DFT results

At the DFT (r2SCAN) level, BaCu2F2S2Sr (space group P4mm) shows a strongest infrared line of 152 cm-1, a strongest infrared line's intensity of 819 km/mol, a total infrared intensity of 2174 km/mol and a highest polar longitudinal frequency of 387 cm-1.

At the HSE06 + SOC level, free holes in ordered Mg0.5Cd0.5Te0.25Se0.75 (space group C2) shows a highest power factor over relaxation time (300 K) of 8.1 ×10¹⁰ W/(m K² s), a highest power factor over relaxation time (600 K) of 25 ×10¹⁰ W/(m K² s) and a highest power factor over relaxation time (900 K) of 38 ×10¹⁰ W/(m K² s).

At the DFT (r2SCAN) level, the copper zinc palladium oxide CuZnPdO4 (space group Imma) shows a rms displacement along one axis at 298 K (Cu) of 0.075 Å, a rms displacement along one axis at 298 K (Zn) of 0.078 Å, a rms displacement along one axis at 298 K (Pd) of 0.057 Å and a rms displacement along one axis at 298 K (O) of 0.076 Å.

According to DFT (r2SCAN), PRuSe (space group P21/c) (at 300 K) has a lattice thermal conductivity within one 100 nm grain (a) of 13 W/(m K), a lattice thermal conductivity within one 100 nm grain (b) of 14 W/(m K) and a lattice thermal conductivity within one 100 nm grain (c) of 14 W/(m K).

According to r2SCAN+U, double perovskite La2NiO6Ru has a vibrational free energy (50 K) of 56 meV/atom, a vibrational free energy (100 K) of 54 meV/atom, a vibrational free energy (200 K) of 43 meV/atom, a vibrational free energy (298 K) of 24 meV/atom, a vibrational free energy (600 K) of -73 meV/atom and a vibrational free energy (1000 K) of -258 meV/atom.

At the r2SCAN+U level, FeO6PtSb (space group P-31c) shows a rms displacement along one axis at 0 K (Fe) of 0.039 Å, a rms displacement along one axis at 0 K (Pt) of 0.024 Å, a rms displacement along one axis at 0 K (Sb) of 0.028 Å and a rms displacement along one axis at 0 K (O) of 0.051 Å.

At the DFT (r2SCAN) level, Cu3TaTe2S2 (space group Cmm2) (remark: signs depend on the cell's orientation) shows a piezoelectric stress coefficient (e15) of 0.09 C/m², a piezoelectric stress coefficient (e24) of -0.16 C/m², a piezoelectric stress coefficient (e31) of -0.02 C/m², a piezoelectric stress coefficient (e32) of -0.17 C/m² and a piezoelectric stress coefficient (e33) of -0.02 C/m².

At the DFT (r2SCAN) level, Ba2GeO4 (space group P21/c) shows a volume of 17.0 Å³/atom.

According to r2SCAN+U and HSE06, LiMnO5P (space group P-1) has an electronic permittivity of 4.58, an ionic permittivity of 11.6, a refractive index of 2.14, a birefringence of 0.440, a reflectance below the gap of 0.132 and an electronic polarisability of 10.3 Å³ per formula unit.

At the DFT (r2SCAN) level, KCrSnS4 (space group Pm) (at 600 K) shows a lattice thermal conductivity within one 100 nm grain (a) of 1.5 W/(m K), a lattice thermal conductivity within one 100 nm grain (b) of 2.1 W/(m K) and a lattice thermal conductivity within one 100 nm grain (c) of 0.48 W/(m K).

According to DFT (r2SCAN), BrK3Mo2O7 (space group P63/mmc) has a rms displacement along one axis at 0 K (K) of 0.070 Å, a rms displacement along one axis at 0 K (Mo) of 0.042 Å, a rms displacement along one axis at 0 K (O) of 0.077 Å and a rms displacement along one axis at 0 K (Br) of 0.060 Å.

According to r2SCAN+rVV10, the lanthanum silver magnesium telluride LaAgMgTe3 (space group P21/m) has an energy above hull of 30 meV/atom, a cohesive energy of 3.92 eV/atom, a density of 6.30 g/cm³ and a formation energy with spin-orbit coupling of -1.127 eV/atom.

According to r2SCAN+U, FeO12P3TiZn (space group R3c) has a mean on site force constant (Zn) of 94 N/m, a mean on site force constant (Fe) of 301 N/m, a mean on site force constant (Ti) of 402 N/m, a mean on site force constant (P) of 984 N/m and a mean on site force constant (O) of 350 N/m.

At the DFT (r2SCAN) level, BaSrBi2O6 (space group P21) shows a rms displacement along one axis at 298 K (Ba) of 0.100 Å, a rms displacement along one axis at 298 K (Sr) of 0.097 Å, a rms displacement along one axis at 298 K (Bi) of 0.072 Å and a rms displacement along one axis at 298 K (O) of 0.114 Å.

At the DFT (r2SCAN) level, gadolinium oxytelluride (space group I4/mmm) (at 600 K) shows a lattice thermal conductivity within one 100 nm grain (a) of 3.0 W/(m K), a lattice thermal conductivity within one 100 nm grain (b) of 3.0 W/(m K) and a lattice thermal conductivity within one 100 nm grain (c) of 0.74 W/(m K).

According to DFT (r2SCAN), calcium subnitride (space group R-3m) has a resistivity rise at 300 K of 0.41 % per K, a resistivity at 77 K of 0.89 μΩ cm, a resistivity of 8nm wire along best of three axes at 300 K of 26 μΩ cm, a current weighted mean free path at 300 K of 34 nm, a Drude lifetime at 300 K of 63 fs and an electronic thermal conductivity by Wiedemann Franz at 300 K of 74 W/(m K).

According to HSE06 + SOC, electrons in the conduction band of silver bismuth fluoride Ag5BiF8 (space group I-4m2) has a highest power factor over relaxation time (300 K) of 7.9 ×10¹⁰ W/(m K² s), a highest power factor over relaxation time (600 K) of 18 ×10¹⁰ W/(m K² s) and a highest power factor over relaxation time (900 K) of 30 ×10¹⁰ W/(m K² s).

According to r2SCAN+rVV10, Sb2SiZn (space group I-42d) (at 300 K) has a lattice thermal conductivity of 21 W/(m K), an isotopically pure lattice thermal conductivity of 22 W/(m K), a lattice thermal conductivity in 100 nm grains of 6.8 W/(m K), a lattice thermal diffusivity of 15 mm²/s, an isochoric heat capacity of 1.41 MJ/(m³ K) and a heat capacity weighted anharmonic linewidth percent of frequency of 0.55.

According to r2SCAN + SOC, electrons in the conduction band of O7P2Rb2Sr (space group C2/c) has a Seebeck coefficient at 300 K (doping 1e+18 per cm³) of -400 μV/K, a Seebeck coefficient at 300 K (doping 1e+19 per cm³) of -210 μV/K and a Seebeck coefficient at 300 K (doping 1e+20 per cm³) of -69 μV/K.

At the hybrid DFT (HSE06) level, the gallium aluminum oxide Ga7AlO12 (space group P-1) shows an electronic permittivity of 3.51, a refractive index of 1.87, a birefringence of 0.031, a reflectance below the gap of 0.092 and an electronic polarisability of 22.5 Å³ per formula unit.

According to DFT (r2SCAN), åkermanite-type CuO7Si2Sr2 has an isochoric specific heat at 298 K of 0.529 J/(g K).

According to DFT (r2SCAN), Ag2S3Si (space group Cmc21) has an electron Frohlich coupling of 0.635, an electron polaron binding of 19 meV, an electron polaron mass of 0.27 m_e, a hole Frohlich coupling of 1.53, a hole polaron binding of 47 meV and a mean longitudinal polar phonon of 29 meV.

According to r2SCAN + SOC, AuCl (space group I41/amd) has a undoped carriers of each sign (900 K) of 3.8e+15 per cm³.

At the DFT (r2SCAN) level, AsP3Sc4 (space group Cmmm) shows an electron phonon coupling lambda of 0.11, a three lowest branches share of lambda of 10 %, a superconducting temperature of 0.00 K, a superconducting temperature anisotropic of 0.00 K, a Sommerfeld coefficient with phonon enhancement of 2.2 mJ/(K² mol of formula units) and a states of both spins at Fermi level of 0.10 per eV per atom.

At the DFT (r2SCAN) level, NaLi2AsO4 (space group Pmn21) shows a highest phonon frequency of 899 cm-1, a highest longitudinal phonon frequency at gamma of 899 cm-1, a mean phonon frequency of 398 cm-1, a Debye temperature of the mean phonon frequency of 764 K, a widest phonon gap of 222 cm-1 and a zero point energy of 74.1 meV/atom.

At the r2SCAN+U level, manganese gallium oxide (space group I-4) shows a rms displacement along one axis at 0 K (Mn) of 0.047 Å, a rms displacement along one axis at 0 K (Ga) of 0.039 Å and a rms displacement along one axis at 0 K (O) of 0.057 Å.

According to HSE06 + SOC, electrons in BaSrSn (space group Pnma) has a Seebeck coefficient at 900 K (doping 1e+18 per cm³) of -95 μV/K, a Seebeck coefficient at 900 K (doping 1e+19 per cm³) of -202 μV/K, a Seebeck coefficient at 900 K (doping 1e+20 per cm³) of -204 μV/K and a Seebeck coefficient at 900 K (doping 1e+21 per cm³) of -87 μV/K.

At the r2SCAN + SOC level, K3BaCu7S6 (space group C2/m) (remark: The undoped crystal's own electrons and holes change the coefficient by 10 μV/K or more up to 10¹⁸ per cm³ at 300 K, up to 10¹⁹ at 600 K and up to 10²⁰ at 900 K, and the second set's often at heavier doping and lower temperature too. Those values, of which some even have their sign reversed, hang on the gap, and on giving electrons and holes the same relaxation time. r2SCAN usually makes a gap too narrow. HSE06 gives these bands a gap of 1.12 eV) shows a undoped Seebeck coefficient with scattering by density of states (300 K) of -341 μV/K, a undoped Seebeck coefficient with scattering by density of states (600 K) of -271 μV/K and a undoped Seebeck coefficient with scattering by density of states (900 K) of -221 μV/K.

According to r2SCAN and HSE06, BrEu2H3 (space group P-3m1) has an electronic permittivity of 5.02, an ionic permittivity of 7.99, a refractive index of 2.24, a birefringence of 0.169, a reflectance below the gap of 0.147 and an electronic polarisability of 13.8 Å³ per formula unit.

At the HSE06 + SOC level, free holes in InN4PZn2 (space group Pmn21) shows a Seebeck coefficient at 900 K (doping 1e+18 per cm³) of 726 μV/K, a Seebeck coefficient at 900 K (doping 1e+19 per cm³) of 528 μV/K, a Seebeck coefficient at 900 K (doping 1e+20 per cm³) of 330 μV/K and a Seebeck coefficient at 900 K (doping 1e+21 per cm³) of 144 μV/K.

According to HSE06 + SOC, free holes in copper tin phosphide Cu4SnP10 (space group R3m) has a highest power factor over relaxation time (300 K) of 28 ×10¹⁰ W/(m K² s), a highest power factor over relaxation time (600 K) of 68 ×10¹⁰ W/(m K² s) and a highest power factor over relaxation time (900 K) of 99 ×10¹⁰ W/(m K² s).

At the r2SCAN+U level, NaCo(SO4)F·2H2O (space group P21/m) shows an energy of formation of -1.59 eV/atom.